r²SCAN gives V_O with 2 added H near the a-ZrO2/a-Al2O3 interface (depth in a-Al2O3 = 0.1 Å, relative to interface 1) (remark: one site in one model; the passivant doesn't stay bonded at the defect; this method missed its lab check) a O-H bond length (charge state +4) of 1.002 Å, a harmonic O-H stretch wavenumber (charge state +4) of 3038 cm-1, an anharmonic O-H stretch wavenumber (charge state +4) of 2666 cm-1, a harmonic O-D stretch wavenumber (charge state +4) of 2212 cm-1 and an anharmonic O-D stretch wavenumber (charge state +4) of 2019 cm-1.

r²SCAN predicts that oxygen-vacancy–hydrogen complex near the interface of an amorphous HfO2 film on amorphous Al2O3 (depth in a-HfO2 = 1.9 Å, relative to interface 1) (remark: one site in one model; the passivant doesn't stay bonded at the defect; this method missed its lab check) has a O-H bond length (charge state +3) of 0.965 Å, a harmonic O-H stretch wavenumber (charge state +3) of 3712 cm-1, an anharmonic O-H stretch wavenumber (charge state +3) of 3512 cm-1, a harmonic O-D stretch wavenumber (charge state +3) of 2702 cm-1 and an anharmonic O-D stretch wavenumber (charge state +3) of 2596 cm-1.